* Si grain-boundary diffusion in the (11-22)[1-100] symmetric tilt GB of HCP Ru: PBEsol (remark: the same calculation in r2SCAN missed its lab check) segregation energy relative to the most stable site in bulk Ru (negative = favourable) -0.35 eV